Computed values

alpha-quartz silica, complex of a phosphorus-for-silicon substitution and an oxygen vacancy, net spin 1 μB at charge +2 and 0 μB at charge +1, in a metastable form at charge +1
functional: HISS
remark: such values missed their lab check
Eem^vert (e⁻ capture, initial q = +2): 4.30 eV
vertical photoionisation energy for electron release from charge state +1: 8.25 eV
vertical emission energy for radiative capture of a hole by the defect in charge state +1: 0.72 eV
vertical absorption energy for exciting a valence band electron to the defect at charge +2: 4.67 eV

monoclinic hafnium oxide (space group P2_1/c), sodium-for-hafnium substitution, net spin 1 μB at charge -2 and 0 μB at charge -3
functional: HISS
remark: one charge is never the lowest (negative U); the host also self-traps holes; such values missed their lab check
vertical emission energy for radiative capture of a hole by the defect in charge state -3: 0.40 eV
vertical absorption energy for exciting a valence band electron to the defect at charge -2: 3.69 eV

β-Si3N4 (space group P63/m), Ge on Si's site next to a vacancy of N, on the N site with 3 Si neighbours at a mean 1.73 Å, net spin 0 μB at charge +3 and 1 μB at charge +2
functional: HISS
remark: one charge is never the lowest (negative U); such values missed their lab check
Eem^vert (e⁻ capture, initial q = +3): 3.26 eV
vertical absorption energy for exciting a valence band electron to the defect at charge +3: 3.37 eV

alpha-gallium nitride, lithium-for-gallium substitution, net spin 2 μB at charge 0 and 1 μB at charge -1
functional: HSE06
remark: such energies were too low in their lab check
Eem^vert (e⁻ capture, initial q = 0): 1.96 eV
vertical absorption energy for exciting a valence band electron to the defect at charge 0: 1.25 eV

alpha-Al2O3 (space group R-3c), interstitial Ru, net spin 2 μB at charge +4 and 1 μB at charge +3
functional: HSE06
remark: the same atoms are lower as another defect; it has rearranged away from the named sites; an unsure charge correction; such energies were too low in their lab check
Eem^vert (e⁻ capture, initial q = +4): 6.03 eV
vertical absorption energy for exciting a valence band electron to the defect at charge +4: 2.08 eV

diamond cubic Si (space group Fd-3m), Sb on Si's site next to interstitial N, net spin 1 μB at charge +1 and 0 μB at charge 0
functional: HSE06
remark: such energies were too low in their lab check
Eem^vert (e⁻ capture, initial q = +1): 0.26 eV
vertical absorption energy for exciting a valence band electron to the defect at charge +1: 0.88 eV

4H-silicon carbide (space group P6_3mc), platinum-for-silicon substitution, on the hexagonal site of Si, net spin 1 μB at charge +1 and 2 μB at charge 0
functional: HISS
remark: the spin is unsure; such values missed their lab check
Eem^vert (e⁻ capture, initial q = +1): 2.02 eV
vertical photoionisation energy for electron release from charge state 0: 2.66 eV
vertical emission energy for radiative capture of a hole by the defect in charge state 0: 1.02 eV
vertical absorption energy for exciting a valence band electron to the defect at charge +1: 1.66 eV